First-principles data

[transition-state theory on optB88-vdW//r2SCAN+rVV10] methylated amorphous SiO₂ with 2.8 Si-CH₃/nm² and 1.4 OH/nm² (model of SiOCH), pyridine adsorbed, 1.45 nm² cell, gas at 10 Pa (remark: not checked against measurements; one patch of a glass that a learned potential made; the slab may have a lower form): log₁₀ of the equilibrium fractional surface coverage of the undissociated molecule at 250 °C, reactions excluded = -3.7
[transition-state theory on r2SCAN+rVV10] bare Cu(111), reaction Hf(NMe2)4 → Hf(NMe2)3* + NMe2* (Hf(NMe2)4 = tetrakis(dimethylamido)hafnium) at a full inhibitor layer of HCOOH (bound by HCOOH → CHO2* + ½ H2; 6.7 per nm²), 1.48 nm² cell, gas at 10 Pa (remark: not checked against measurements; a lower path may exist; the inhibitors move aside, over an unknown barrier; with estimated vibrations): log10 of the prefactor of the reaction from the adsorbed state in s⁻¹ at 250 °C = 13.1, log10(k/s⁻¹) from the adsorbed state at 250 °C = 7.0
[r2SCAN+SOC + Boltzmann transport with a constant mean free path] La2NiGa10 (space group I4/mmm), r2SCAN structure (remark: the same calculation in r2SCAN missed its lab check; a component's sign depends on the scattering that is assumed; so anisotropic that a polycrystal's value can lie far from the mean): initial slope dρ_H/dB of the ordinary Hall resistivity for B ∥ a at 295 K (negative if electron-like) = 15.9 ×10⁻¹⁰ m³/C, low-field ordinary Hall coefficient R_H at 295 K for B ∥ c = -0.569 ×10⁻¹⁰ m³/C, direction-averaged ordinary low-field Hall coefficient R_H at 295 K (negative for electrons) = 10.4 ×10⁻¹⁰ m³/C
[ωB97M-V//ωB97X-D3(BJ)] gas-phase dissociative electron attachment e⁻ + SnMe3(OSiH3) → SnMe2(OSiH3)⁻ + CH3 (remark: not checked against measurements): thermodynamic threshold (T = 0 K) = 0.75 eV
[transition-state theory on r2SCAN+rVV10] Cl-covered Nb(110) (0.8 Cl atoms per nm² on the terrace), etch step *NbCl3 + *Cl → NbCl4(g) (the Nb is an adatom, and takes Cl from the terrace), 1.23 nm² cell (remark: not checked against measurements; a higher saddle may lie on the way; the products lie above the transition state): log10(k/s⁻¹) for barrier crossing at 25 °C = 5.1, log10(k/s⁻¹) for barrier crossing at 250 °C = 8.3, log10(k/s⁻¹) for barrier crossing at 600 °C = 10.0
[HSE06 hybrid DFT] wz-AlN with a cation-site Er concentration of 50%, stress-free, one quasi-random Al24Er24N48 cell (remark: the same calculation in r2SCAN+rVV10 missed its lab check): ion-clamped dielectric constant perpendicular to c = 5.12, optical dielectric constant along the c-axis = 5.31
[ωB97M-V//ωB97X-D3(BJ)] gaseous S2Cl2, name: disulfur dichloride: Cl-centred 3p character of the orbital holding the additional electron in the structurally relaxed anion = 52 %, S-centred 3p character of the orbital holding the additional electron in the structurally relaxed anion = 44 %, rms radius of the anion orbital holding the extra electron after geometry relaxation = 2.1 angstrom
[GGA-PBEsol] monoclinic P21/c phase of Hf₀.₅Zr₀.₅O₂ with 3.12 cat.% Ge and an uncompensated O-vacancy site fraction of 3.12%, stress-free, one quasi-random Zr16Hf15GeO62 cell (remark: not checked against measurements): energy difference from the polar Pca2_1 phase, E − E(Pca2_1) = -54.5 meV per formula unit
[HSE06 on r2SCAN+rVV10 geometries] B4-type AlN with 16.7% of its cation sites occupied by In, columnar dopant ordering along the c axis, stress-free, Al40In8N48 cell, uniform polarization reversal through the layered hexagonal structure: calculated E_g (at the transition state) = 3.3 eV
[PBE0-D3(BJ)//ωB97X-D3(BJ)] gaseous OsF3, name: osmium trifluoride (remark: the doublet is spin-contaminated, so the true gap may differ much): electronic spin-state splitting E_doublet − E_quartet = 0.39 eV
[r2SCAN meta-GGA] Al at the Mo/β-Si₃N₄ coincidence phase boundary, (110) plane of Mo against (0001) plane of β-Si₃N₄, one solute atom per 1.05 nm², matched at 15:2 surface cells, rotated by 19.5°, Si3N4 strained by 3.6% and 1.5% (remark: not checked against measurements; an idealized interface, with no sites tried inside the Si3N4; the fracture surfaces are metastable; may not be fully relaxed; includes a transfer of charge that parted faces wouldn't have): free-surface segregation energy, solute on the Si₃N₄ fracture surface, referenced to a substitutional site in bulk molybdenum (negative if bound) = -2.87 eV
[HSE06 hybrid DFT] Ta substituting for Mo adjacent to V_Se in free-standing monolayer 2H-MoSe₂ (remark: not checked against measurements): formation energy when neutral (from bcc Ta, bcc Mo and solid Se) = 2.41 eV